We ran r2SCAN+rVV10 on PbTiOF4 (Pbcm) and found that its ΔHf is -3.21 eV atom⁻¹. When RbAcSiTe4 (P2_1/m) is calculated with r2SCAN+rVV10, the ΔHf is -1.09 eV atom⁻¹. We ran r2SCAN on Ca2Pt5P2 (P4/mmm) and found that its ΔHf is -0.93 eV atom⁻¹. When Sc2W2Si2C (C2/m) is calculated with r2SCAN, the ΔHf is -0.52 eV atom⁻¹. We ran r2SCAN+rVV10 on AgHg2InTe4 (I-42m) and found that its ΔHf is -0.24 eV atom⁻¹. When CoIr3 (P-6m2) is calculated with r2SCAN, the ΔHf is 0.05 eV atom⁻¹. We ran r2SCAN+rVV10 on PdC10N2H10Cl2 (P-1) and found that its ΔHf is -0.13 eV atom⁻¹. We ran r2SCAN+U+rVV10 on FeSeBr7 (Pc) and found that its ΔHf is -0.36 eV atom⁻¹. We ran r2SCAN on VCrMn (P4mm) and found that its ΔHf is -0.12 eV atom⁻¹. We ran r2SCAN on AgNbWO6 (P-31c) and found that its ΔHf is -2.13 eV atom⁻¹. We ran r2SCAN on CaBeSbH (P3m1) and found that its ΔHf is -0.67 eV atom⁻¹. When Mg3TiZn8 (P3m1) is calculated with r2SCAN, the ΔHf is -0.16 eV atom⁻¹.